Cs₃RbLi₄Si₂O₈ (P1, #1)
functional: PBEsol
electron effective mass m*: 0.44 m0

Ag₃NO₃Se (R3c, #161), manganese dopant on a silver site, 1 in 12
functional: HSE06
remark: doubtful: the moment doesn't fit the electron count, so bands are partly filled on this k-mesh
calculated largest spacing between adjacent energy levels near the Fermi level: 1.457 eV
calculated E_gap (HOMO-LUMO): 0.000 eV
net μ_spin per cell: 4.75 Bohr magnetons
maximum spin magnetic moment on a single atom: 4.293 Bohr magnetons

Mg₂Zn₂Se₃Te (Cm, #8), (010) surface, 8.3 Å film
functional: MS1
remark: doubtful: it includes the strain energy of another functional's geometry
surface formation energy: 0.38 J/m²

Mg₂Rh₅B₂Ge (P4/mbm, #127), gallium dopant on a germanium site, 1 in 4
functional: r2SCAN
lattice parameter a: 9.330 angstrom
lattice parameter c: 2.909 angstrom
mean dopant-site bond length (CN = 8): 2.570 angstrom
per-atom volume change ΔV/V0: -0.005 %

Co₂Pd₂Ni (I4mm, #107), (110) surface, 7.4 Å film
functional: r2SCAN
mean density of states in a window of roughly ±0.2 eV centred on EF: 0.927 states/eV per atom
degree of spin polarisation around EF: -70.00 %
maximum spin magnetic moment on a single atom: 2.200 Bohr magnetons

MgZn₆Se₇ (R3m, #160), neutral interstitial hydrogen atom, 42-atom cell
functional: vdW-DF2
remark: doubtful: the moment doesn't fit the electron count, so bands are partly filled on this k-mesh
net μ_spin per cell: 0.688 Bohr magnetons
maximum spin magnetic moment on a single atom: 0.086 Bohr magnetons

SnS (I4/m, #87)
functional: HISS
calculated minimum direct band gap: 2.346 eV
observed: SnS (orthorhombic, Pnma): smallest direct gap 1.3 eV (bulk)

Au₂Cu₂Sn₃Bi (P3m1, #156), neutral antisite copper on the gold sublattice (next to 3 Bi, 2 Cu and 3 Sn), 32-atom cell
functional: r2SCAN
mean density of states in a window of roughly ±0.4 eV centred on EF: 0.404 states/eV per atom

Zr₂TiSe₆ (P-3m1, #164), neutral interstitial hydrogen atom, 36-atom cell
functional: rVV10
mean density of states in a window of roughly ±0.4 eV centred on EF: 0.318 states/eV per atom

ScRuPtSn (I-4m2, #119), (100) surface, 8.6 Å film
functional: HSE06
calculated energy band gap: 0.00 eV

rock salt InAs, selenium dopant on an arsenic site, 1 in 16
functional: MS-PBEl
remark: doubtful: it includes the strain energy of another functional's geometry
substitutional energy: -0.97 eV

PdAu₆Sn (P-6m2, #187), neutral antisite palladium on the gold sublattice (site 2 of 2), 24-atom cell, from the pure elements
functional: MACE-MPA-0 (machine-learned potential)
formation energy: -0.40 eV